At the r2SCAN+D3(BJ)-ATM level, the (010) Ga1 In1 Se3 surface (space group Cc, #9) (6.0 Å thick) shows an electron affinity (EA) of 4.21 eV.
At the DFT (PBEsol) level, the (11-20) As4 B1 Ga4 Sb1 surface (space group R3m, #160) (3.9 Å thick) shows an electron affinity (EA) of 3.87 eV.
At the DFT-LDA level, the (010) surface of BaMgF4 (space group Cmcm) (14.4 Å film) shows an electron affinity (EA) of 2.06 eV.
According to HSE06 hybrid DFT, the (010) Mg1 Te4 Y2 surface (space group C2/m, #12) (4.3 Å thick) has an electron affinity (EA) of 3.48 eV.
At the HLE16 level, the (100) Cs2 Sb1 Tl1 surface (space group Imm2, #44) (13.8 Å thick) shows an electron affinity (EA) of 1.39 eV.
According to HISS, the (001) Mn1 O4 Ti1 surface (space group P2/c, #13) (9.7 Å thick) (remark: not the ground state) has an electron affinity (EA) of 5.67 eV.
At the HSE06 hybrid DFT level, the (010) surface of Rh2O3 (space group Pbcn) (10.3 Å film) shows an electron affinity (EA) of 5.25 eV.
According to HSE06+D3(BJ), a free-standing 2D crystal of Mo4 S4 Se6 W1 (space group Cm, #8) (1L) (remark: doubtful) has an electron affinity (EA) of 3.96 eV.